At the DFT (PBEsol) level, substitutional Sn on the Bi site in Ba2Bi (#139) (substituted fraction x = 1/10) shows a substitution energy of 0.70 eV.